Q: What does harmonic transition-state theory on r2SCAN+rVV10//rev-vdW-DF2 give for the formation of AlH2* and Me-amd* from AlH2(Me-amd)* on the CoAl(110) surface terminated by aluminum and cobalt (Me-amd: N,N'-dimethylacetamidinate) (remark: the same calculation in rev-vdW-DF2 missed its lab check on barriers; the path may rise further; a much lower path may exist; only an estimate, as no saddle converged; the slab's lower magnetic state isn't used)?
A: The log₁₀ of the forward rate constant k_f (s⁻¹) at 200 °C is -4.7, the log₁₀ of the forward rate constant k_f (s⁻¹) at 300 °C is -2.2, the log₁₀ of the forward rate constant k_f (s⁻¹) at 400 °C is -0.5, the log10 of the reverse rate coefficient in s⁻¹ per surface site at 300 °C, for unit coverages of the reacting species is 6.5 and the log10 of the fraction of gas-phase collisions with the surface that lead to reaction at 300 °C is 0.0.

Task: estimate the harmonic transition-state theory on optB88-vdW//rev-vdW-DF2 result for RhF6* dissociation to RhF5* + F* at the (111) surface of rhodium (remark: the same calculation in rev-vdW-DF2 missed its lab check on barriers).
Answer: log₁₀ of the forward rate constant k_f (s⁻¹) at 200 °C 9.8, log₁₀ of the forward rate constant k_f (s⁻¹) at 300 °C 10.4, log₁₀ of the forward rate constant k_f (s⁻¹) at 400 °C 10.7, log10 of the reverse rate coefficient in s⁻¹ per surface site at 300 °C, for unit coverages of the reacting species 0.1 and log10 of the fraction of gas-phase collisions with the surface that lead to reaction at 300 °C 0.0

Q: What does harmonic transition-state theory on r2SCAN+rVV10//rev-vdW-DF2 give for the dissociation of adsorbed PH3 into adsorbed PH2 and H on the Al/Ir-terminated IrAl(110) surface (remark: the same calculation in rev-vdW-DF2 missed its lab check on barriers)?
A: The log₁₀ of the forward rate constant k_f (s⁻¹) at 200 °C is 9.2, the log₁₀ of the forward rate constant k_f (s⁻¹) at 300 °C is 9.7, the log₁₀ of the forward rate constant k_f (s⁻¹) at 400 °C is 10.0, the log10 of the reverse rate coefficient in s⁻¹ per surface site at 300 °C, for unit coverages of the reacting species is 1.4 and the log10 of the fraction of gas-phase collisions with the surface that lead to reaction at 300 °C is 0.0.

Q: What does harmonic transition-state theory on optB88-vdW//rev-vdW-DF2 give for H loss from cyclo[CH2CH2CH2CH2CH2]* to the surface, giving cyclo[CH2CH2CH2CH2CH]* + H*, on Mo(110) (remark: the same calculation in rev-vdW-DF2 missed its lab check on barriers)?
A: The log₁₀ of the forward rate constant k_f (s⁻¹) at 200 °C is 5.5, the log₁₀ of the forward rate constant k_f (s⁻¹) at 300 °C is 6.6, the log₁₀ of the forward rate constant k_f (s⁻¹) at 400 °C is 7.4, the log10 of the reverse rate coefficient in s⁻¹ per surface site at 300 °C, for unit coverages of the reacting species is 2.2 and the log10 of the fraction of gas-phase collisions with the surface that lead to reaction at 300 °C is -3.8.